Simulation summary

MVS gives a TiSc2As3(110) slab in I4/mmm (slab thickness = 8.0 Å) a vacuum work function of 4.01 eV.

r2SCAN meta-GGA predicts that a neutral oxygen-site vacancy (VO) in CdCrO6I in P312 (27-atom supercell) (remark: not the ground state) has a total magnetic moment per cell of 9 μ_B and a largest single-site spin moment (m_max) of 2.467 μ_B.

r2SCAN+D3(BJ) gives 1T-TaS2 in P-3m1 a formation energy from the elements of -1.24 eV/atom. Measurements on TaS2 (phase not stated) find a formation enthalpy of -354 kJ/mol (298.15 K).

HSE06 hybrid DFT gives MgBaGe in P4/nmm an electronic density of states near the Fermi level (within about 0.4 eV) of 0.082 states/eV per atom.

r2SCAN meta-GGA gives MgSc7Rh2Ag6 in I4mm a formation energy from the elements of -0.45 eV/atom.

HSE06 hybrid DFT predicts that a cadmium-on-indium substitution (CdIn) (next to 8 In and 4 Y) in In6ScY in P4/mmm (1 of 24 replaced) has an energy of substitution of 0.10 eV.

r2SCAN meta-GGA predicts that Cu12AlTi3 in Fmm2 has an atomic volume of 12.5 Å³ per atom.

DFT (PBEsol) gives the neutral boron interstitial (B_i) in GaIr6Ru in P4/mmm (32-atom supercell) an electronic density of states near the Fermi level (within about 0.4 eV) of 0.672 states/eV per atom.

DFT (PBEsol) predicts that Ca2CdAsBi in Cmc21 has a G_VRH of 22.87 GPa, a Hill Young's modulus E_H of 57.64 GPa, a ν_VRH of 0.260, a polycrystalline longitudinal sound velocity of 3.504 km s⁻¹ and a polycrystalline transverse sound velocity of 1.996 km s⁻¹.

r2SCAN meta-GGA predicts that a sheet of GaBNP has an ionization potential of 5.54 eV.

r2SCAN meta-GGA gives the (110) surface of Ti8Ta in I4/mmm (6.1 Å film) a vacuum work function of 4.04 eV.

r2SCAN meta-GGA predicts that the (11-20) surface of Mg2Pb2SnS5 in R3m (5.9 Å film) has a computed E_gap of 0.90 eV.